Formula  Space group  System  Method  Remark  Result
tetragonal Al3Ta  I4/mmm  nitrogen-vacancy pair (N_i–v_Ta), Al3Ti-type structure  r²SCAN + defect scattering theory  not checked against measurements; only the initial slope, as a whole at.% may add far less; spin-orbit coupling would change it  average residual resistivity per at.% over crystal directions, dilute limit 115 μΩ cm per at.%; a-axis residual resistivity per atomic percent in the dilute limit 133 μΩ cm per at.%; residual resistivity increase per at.% of defects along [001], dilute limit 79.6 μΩ cm per at.%
Al3Hf  I4/mmm  interstitial O next to a vacancy of Hf, D022 structure  LAK + defect scattering theory  not checked against measurements  average residual resistivity per at.% over crystal directions, dilute limit 35.5 μΩ cm per at.%
CoSi  P213  added Si atom, having taken the site of one Co, which it pushed off  r²SCAN + defect scattering theory  not checked against measurements; only the initial slope, as a whole at.% may add far less; may not be converged with the cell's size; less reliable, as a host atom has left its site  specific residual resistivity (dilute limit) 1850 μΩ cm per at.%
orthorhombic TiSi2  Fddd  boron-vacancy pair (B_i–v_Ti), in a hole beside the vacant site, with a the shortest axis and c the longest  RPBE + defect scattering theory  not checked against measurements; another form has nearly the same energy  average residual resistivity per at.% over crystal directions, dilute limit 35.2 μΩ cm per at.%
Cu2Al3  P-3m1  Cl at a vacancy of Cu near Cu on Al's site, replacing one 1a Al atom  r²SCAN + defect scattering theory  not checked against measurements  average residual resistivity per at.% over crystal directions, dilute limit 35.5 μΩ cm per at.%; a-axis residual resistivity per atomic percent in the dilute limit 31.0 μΩ cm per at.%; residual resistivity increase per at.% of defects along [001], dilute limit 44.6 μΩ cm per at.%
hexagonal Al3Y  P63/mmc  nitrogen-vacancy pair (N_i–v_Al), in a hole beside the vacant site  RPBE + defect scattering theory  not checked against measurements  average residual resistivity per at.% over crystal directions, dilute limit 61.8 μΩ cm per at.%
monoclinic Al8Mo3  C2/m  oxygen-vacancy pair (O_i–v_Mo), Mo vacancy at the 4i site, β = 101°  PBEsol + defect scattering theory  not checked against measurements; only the initial slope, as a whole at.% may add far less; may not be converged with the cell's size  average residual resistivity per at.% over crystal directions, dilute limit 15300 μΩ cm per at.%
monoclinic AuAl  P21/m  N at a vacancy of Au near Au on Al's site, replacing one 2e Al atom whose nearest neighbor is Au at 2.59 Å, cell with β = 92°  RPBE + defect scattering theory  not checked against measurements; may depend on the cell's size; probably only metastable against splitting into two defects  average residual resistivity per at.% over crystal directions, dilute limit 31.5 μΩ cm per at.%